Calculations on the rearranged defect that replaces one Al with N in NiAl3 [Pnma] with PBEsol (remark: not checked against measurements) yield a formation energy relative to that of interstitial N next to a vacancy of Al, vacancy on the 8d Al site of -0.63 eV.